With HSE, we obtain for ZrPdP [P6̄2m, No. 189] an E_f of -1.25 eV/atom. With MS1, we obtain for TaZnAl₂ [P4/mmm, No. 123] an E_f of -0.18 eV/atom.